Simulation summary

Task: estimate the r²SCAN result for palladium platinum tin sulfide (PdPt8Sn7S8) in #1.
Answer: bulk modulus B_0 126 GPa

Task: estimate the r²SCAN result for Cu16Ga15WSe24S8 in P1.
Answer: bulk modulus B_0 73 GPa

Task: estimate the r²SCAN+rVV10 result for SrCaYBiO6 in #2.
Answer: bulk modulus B_0 135 GPa

Q: What does r²SCAN give for ruthenium aluminum germanide (Ru3Al2Ge4) in #63?
A: The bulk modulus B_0 is 178 GPa.

Q: What does r²SCAN+rVV10 give for Ba2Ca2Bi3 in C2/m?
A: The bulk modulus B_0 is 28 GPa.

Task: estimate the r²SCAN result for NaCl-type DySe.
Answer: bulk modulus B_0 89 GPa

Q: What does DFT-LDA give for WNi2 in Immm?
A: The bulk modulus B_0 is 299 GPa.

Q: What does r²SCAN+rVV10 give for thallium copper telluride (TlCu2Te2) in #139?
A: The bulk modulus B_0 is 40 GPa.

Task: estimate the r²SCAN result for zirconium tantalum carbide (ZrTa3C) in #62.
Answer: bulk modulus B_0 188 GPa

Task: estimate the r²SCAN result for CaCu6Si2 in P4/mmm.
Answer: bulk modulus B_0 118 GPa

Q: What does r²SCAN+rVV10 give for BC18O2F15 in P-1?
A: The bulk modulus B_0 is 13 GPa.

Task: estimate the r²SCAN+rVV10 result for BaAu2GeSe4 in #20.
Answer: bulk modulus B_0 35 GPa

Q: What does r²SCAN give for niobium beryllium boride (Nb3Be3B) in #227?
A: The bulk modulus B_0 is 165 GPa.

Q: What does r²SCAN give for HeLu2Hf2O7 in #227?
A: The bulk modulus B_0 is 184 GPa.

Q: What does r²SCAN give for Sc4BSe3 in Cmmm?
A: The bulk modulus B_0 is 91 GPa.

Q: What does r²SCAN give for Zn3TeS2 in Cc?
A: The bulk modulus B_0 is 66 GPa.

Task: estimate the r²SCAN+rVV10 result for calcium titanium oxide (Ca2TiO4) in #139.
Answer: bulk modulus B_0 159 GPa

Q: What does GGA-PBEsol give for yttrium scandium sulfide (Y2ScS3) in #164?
A: The bulk modulus B_0 is 105 GPa.

Task: estimate the r²SCAN result for magnesium ruthenium silicide (MgRu2Si) in #225.
Answer: bulk modulus B_0 212 GPa

Task: estimate the r²SCAN result for the Sr-Ni-Ga compound Sr3Ni2Ga3 in #12.
Answer: bulk modulus B_0 42 GPa

Q: What does r²SCAN+D4 give for mitrofanovite Pt3Te4?
A: The bulk modulus B_0 is 62 GPa.

Q: What does r²SCAN+rVV10 give for Ba3P6O6N8 in #147?
A: The bulk modulus B_0 is 100 GPa.

Task: estimate the r²SCAN+rVV10 result for CuCd2AlTe4 in I-42m.
Answer: bulk modulus B_0 50 GPa

Task: estimate the r²SCAN result for Tl2GeS3 in P-1.
Answer: bulk modulus B_0 17 GPa